First-principles data

[r2SCAN+rVV10] SbScSe₃ (R3m), (11-20)-oriented surface: surface formation energy = 0.72 J/m²
[HSE06] CuLiP₄Rb₄Sc₂ (Pmm2): calculated electronic band gap = 1.50 eV
[r2SCAN+U, scaled to measurement] zinc chloride (P4₂/nmc): Mn²⁺ emission energy (r2SCAN+U) = 2.39 eV
[r2SCAN] Ba₃O₉Ru₂ (Cmcm): bulk modulus = 65 GPa